DFT results

[rev-vdW-DF2//r2SCAN+rVV10] fluorinated monoclinic ZrO2(-111), with 18.0 F per nm², reaction Zr* + 4 F* + 3 H2O(g) → Zr vacancy + ZrF(OH)3(g) + 3 HF(g) at a top Zr atom (originally bonded to 6 F; already out on the surface, 6.4 Å from its lattice site), in a rebuilt form of the surface, 1.33 nm² cell (remark: r2SCAN+rVV10 missed its lab check on which materials etch; the surface has many rebuilt forms, and lower ones may exist; the surface is metastable, as it has a lower form): overall reaction energy, normalized per atom removed = 3.66 eV
[ωB97M-V//r2SCAN+rVV10] amorphous-phase GaF3, reaction Ga* + 3 F* + 3 Zn(C2H5)2(g) → Ga vacancy + Ga(C2H5)3(g) + 3 ZnF(C2H5)(g) at a top Ga atom (originally bonded to 5 F), 1.39 nm² cell (remark: r2SCAN+rVV10 missed its lab check on which materials etch; one site of one small amorphous model): overall reaction energy, normalized per atom removed = 2.20 eV
[RPBE//r2SCAN+rVV10] BaF2(s) (space group Fm-3m), etch reaction BaF2(s) + 2 H2(g) → BaH2(g) + 2 HF(g) (remark: only r2SCAN+rVV10 has a lab check's verdict): overall reaction energy, normalized per atom removed = 7.44 eV
[rev-vdW-DF2//r2SCAN+rVV10] LaCl3(s) (space group P63/m), etch reaction LaCl3(s) + HBr(g) → LaCl2Br(g) + HCl(g) (remark: only r2SCAN+rVV10 has a lab check's verdict): overall reaction energy, normalized per atom removed = 3.15 eV
[r2SCAN+rVV10] CoF2 (110), reaction Co* + 2 F* + Hhfac(g) → Co vacancy + CoF(hfac)(g) + HF(g) at a top Co atom (originally bonded to 5 F), 1.25 nm² cell (remark: this method missed its lab check on which materials etch): overall reaction energy, normalized per atom removed = 3.62 eV
[RPBE//r2SCAN+rVV10] MnCl2 (10-14), reaction Mn* + 2 Cl* + PEt3(g) → Mn vacancy + MnCl2(PEt3)(g) at a top Mn atom (originally bonded to 5 Cl), 1.58 nm² cell (remark: not checked against measurements): overall reaction energy, normalized per atom removed = 0.20 eV
[ωB97M-V//r2SCAN+rVV10] six-coordinated surface site of ScF3(100), reaction Sc* + 3 F* + HNMe2(g) → Sc vacancy + ScF2(NMe2)(g) + HF(g) at a top Sc atom (originally bonded to 6 F), 1.62 nm² cell (remark: r2SCAN+rVV10 missed its lab check on which materials etch; includes a rearrangement of the surface; the vacancy's form may be peculiar to r2SCAN+rVV10): overall reaction energy, normalized per atom removed = 5.83 eV
[RPBE//r2SCAN+rVV10] amorphous ZrF4, reaction Zr* + 4 F* + 2 CH3OH(g) → Zr vacancy + ZrF2(OCH3)2(g) + 2 HF(g) at a top Zr atom (originally bonded to 6 F), 1.39 nm² cell (remark: r2SCAN+rVV10 missed its lab check on which materials etch; one site of one small amorphous model): overall reaction energy, normalized per atom removed = 2.26 eV
[ωB97M-V//r2SCAN+rVV10] HfF4(s) (space group C2/c), etch reaction HfF4(s) + 3 Hdmae(g) → HfF(dmae)3(g) + 3 HF(g) (dmae = 2-dimethylaminoethoxide) (remark: only r2SCAN+rVV10 has a lab check's verdict): overall reaction energy, normalized per atom removed = 2.47 eV
[r2SCAN+rVV10] ZnF2 (110), reaction Zn* + 2 F* + DME(g) → Zn vacancy + ZnF2(DME)(g) (DME = 1,2-dimethoxyethane) at a top Zn atom (originally bonded to 5 F), 1.65 nm² cell (remark: not checked against measurements): overall reaction energy, normalized per atom removed = 2.81 eV
[rev-vdW-DF2//r2SCAN+rVV10] bare anatase TiO2(101) surface, reaction Ti* + 4 CH3COOH(g) → Ti vacancy holding 4 H + Ti(CH3COO)4(g) at a top Ti atom (originally bonded to 5 O), 1.55 nm² cell (remark: r2SCAN+rVV10 missed its lab check on which materials etch; the last uptake includes an O atom's return to its site): overall reaction energy, normalized per atom removed = -0.91 eV
[RPBE//r2SCAN+rVV10] MgO(s) (space group Fm-3m), etch reaction MgO(s) + 2 Hdmae(g) → Mg(dmae)2(g) + H2O(g) (dmae = 2-dimethylaminoethoxide) (remark: only r2SCAN+rVV10 has a lab check's verdict): overall reaction energy, normalized per atom removed = 1.30 eV
[HSE06-D3(BJ)//r2SCAN+rVV10] YF3(010) with one added YF3 unit, reaction Y* + 3 F* + CH4(g) → YF2(CH3)(g) + HF(g) at the added Y atom (originally bonded to 6 F), 1.66 nm² cell (remark: r2SCAN+rVV10 missed its lab check on which materials etch): overall reaction energy, normalized per atom removed = 5.95 eV
[RPBE//r2SCAN+rVV10] MgF2(110), reaction Mg* + 2 F* + Hacnac(g) → Mg vacancy + MgF(acnac)(g) + HF(g) (acnac = 4-iminopent-2-en-2-olate) at a top Mg atom (originally bonded to 5 F), 1.58 nm² cell (remark: r2SCAN+rVV10 missed its lab check on which materials etch): overall reaction energy, normalized per atom removed = 3.91 eV
[rev-vdW-DF2//r2SCAN+rVV10] bulk CuCl (space group F-43m), etch reaction CuCl(s) + CF3COOH(g) → Cu(CF3COO)(g) + HCl(g) (remark: only r2SCAN+rVV10 has a lab check's verdict): overall reaction energy, normalized per atom removed = 2.84 eV
[HSE06-D3(BJ)//r2SCAN+rVV10] α-AlF3(11-20), reaction Al* + 3 F* + HBr(g) → Al vacancy + AlF2Br(g) + HF(g) at a top Al atom (originally bonded to 5 F), 1.39 nm² cell (remark: r2SCAN+rVV10 missed its lab check on which materials etch): overall reaction energy, normalized per atom removed = 4.05 eV